Computed values

With DFT (PBE), we obtain for a sheet of CuCl2 (-1.5% uniaxial strain in its plane, at right angles to a shortest lattice vector) (remark: doubtful) an electron affinity χ of 6.4 eV. Calculations on a 2D form of Bi$_2$InSbTe$_6$ with PW91 (remark: doubtful) yield an electron affinity χ of 4.6 eV. Calculations on a sheet of SnO (+2% uniaxial strain in its plane, at right angles to a shortest lattice vector) with WC yield an electron affinity χ of 3.0 eV. Calculations on a 2D form of HfSSe with DFT (PBE) yield an electron affinity χ of 5.0 eV. Calculations on a 2D form of GeSb$_2$S$_4$ (-1% equibiaxial in-plane strain) with DFT-LDA (remark: doubtful) yield an electron affinity χ of 6.0 eV. With DFT (PBEsol), we obtain for a 2D form of BiAs$_3$Se$_3$Te$_3$ (remark: doubtful) an electron affinity χ of 4.5 eV. Calculations on a 2D form of Al$_6$Se$_5$S with DFT (PBE) yield an electron affinity χ of 3.9 eV. With r2SCAN meta-GGA, we obtain for a 2D form of MoSTe (uniaxial strain ε$_{xx}$ = +2%, x ∥ shortest lattice vector) (remark: doubtful) an electron affinity χ of 5.1 eV. Calculations on a 2D form of BiInSb$_4$Te$_9$ (+0.8% equibiaxial in-plane strain) with DFT (PBEsol) (remark: doubtful) yield an electron affinity χ of 4.6 eV. Calculations on a 2D form of ordered SnS$_{0.5}$Se$_{0.5}$ (in the unit cell of Ge$_2$SSe) with PBE0@PBE yield an electron affinity χ of 2.6 eV. With revTPSS, we obtain for a sheet of ScSbS3 an electron affinity χ of 4.3 eV. Calculations on a sheet of SnSSe (+2% biaxial strain in its plane) with RPBE+D3+SOC (remark: doubtful) yield an electron affinity χ of 5.3 eV. With DFT (PBE), we obtain for a 2D form of GeSb$_2$Se$_4$ (remark: doubtful) an electron affinity χ of 5.6 eV. Calculations on a sheet of HgPSe2S with r2SCAN meta-GGA yield an electron affinity χ of 4.2 eV. Calculations on a 2D form of MgZnAsCl (+1% equibiaxial in-plane strain) with HSE06 hybrid DFT (remark: doubtful) yield an electron affinity χ of 3.6 eV. With HSE06 hybrid DFT, we obtain for a 2D form of SnSe (in the unit cell of GeSe) an electron affinity χ of 3.0 eV. Calculations on a 2D form of CdI$_2$ (-1.5% equibiaxial in-plane strain) with DFT (PBEsol) yield an electron affinity χ of 3.8 eV. Calculations on a sheet of AgBiCl4 (on the lattice of NaBiCl4) with DFT (PBE) yield an electron affinity χ of 4.6 eV. With optB86b-vdW, we obtain for a 2D form of SnS an electron affinity χ of 3.3 eV. With DFT (PBEsol), we obtain for a 2D form of MoSe$_2$ (uniaxial strain ε$_{yy}$ = +1.2%, y in-plane and ⊥ shortest lattice vector) an electron affinity χ of 3.9 eV. Calculations on a 2D form of PtSe$_2$ (uniaxial strain ε$_{yy}$ = +4%, y in-plane and ⊥ shortest lattice vector) with DFT-LDA yield an electron affinity χ of 4.7 eV. Calculations on a sheet of SnAsSe (on the lattice of GeAsSe) with revPBE yield an electron affinity χ of 3.5 eV. Calculations on a 2D form of ZrTi$_2$S$_6$ with vdW-DF-cx yield an electron affinity χ of 5.8 eV. Calculations on a 2D form of ordered Hf$_{0.5}$Zr$_{0.5}$S$_2$ (uniaxial strain ε$_{yy}$ = +2%, y in-plane and ⊥ shortest lattice vector) with DFT (PBE) yield an electron affinity χ of 5.2 eV. With SCAN, we obtain for a 2D form of In$_3$GaTe$_2$Se$_2$ (uniaxial strain ε$_{yy}$ = -2%, y in-plane and ⊥ shortest lattice vector) (remark: doubtful) an electron affinity χ of 4.3 eV. Calculations on a sheet of Pt4Tl2Bi3Cl3 with r2SCAN meta-GGA (remark: doubtful) yield an electron affinity χ of 3.7 eV. Calculations on a 2D form of BiAsSeTe$_2$ (in the unit cell of BiSbSeTe$_2$) with HSE06 hybrid DFT yield an electron affinity χ of 4.7 eV. With DFT (PBEsol), we obtain for a 2D form of BiAsS$_3$ an electron affinity χ of 5.1 eV. With DFT (PBEsol), we obtain for a 2D form of LiBiCl$_4$ an electron affinity χ of 4.7 eV. With rSCAN, we obtain for a sheet of BiSbSe2Te (+2.25% biaxial strain in its plane) an electron affinity χ of 5.0 eV. With HSE06@PBE, we obtain for a 2D form of BiSb$_3$Se$_3$Te$_3$ (uniaxial strain ε$_{yy}$ = +3%, y in-plane and ⊥ shortest lattice vector) (remark: doubtful) an electron affinity χ of 4.6 eV. With RPBE, we obtain for a 2D form of ordered HfSe$_{0.75}$S$_{1.25}$ an electron affinity χ of 5.0 eV.